compound, space group, functional, remark, energy relative to the composition-weighted average of HfO₂ and TiO₂ in their P42/nmc forms [meV atom⁻¹]
HfTi₃O₈, #121, PBE+U, doubtful: it includes the strain energy of another functional's geometry, -11.65
Hf₃TiO₈, #121, GGA-PBE, doubtful: it includes the strain energy of another functional's geometry, -31.84
HfTiO₄, #88, r²SCAN, doubtful: it includes the strain energy of another functional's geometry, -62.19